Simulation summary

formula	symmetry	case	theory	remark	ΔEf [eV]
tetragonal HfMnPd₆	#123	neutral Pd antisite on the Mn site, 32-atom supercell, elemental reference states	PET-OMat-S (machine-learned potential)	-	1.0
trigonal Hf₃PtSe₈	#164	neutral Pt vacancy, 48-atom supercell, elemental reference states	HSE06+D3(BJ)	doubtful: it includes the strain energy of another functional's geometry	4.8